compound  functional  valence band step from the substrate to the film [eV]  conduction band step from the substrate to the film [eV]
film of orthorhombic Zn2SnO4 (101) [spinel (111)] on monoclinic V2O5 (001)  r²SCAN+rVV10 with HSE06 band edges  1.41  1.39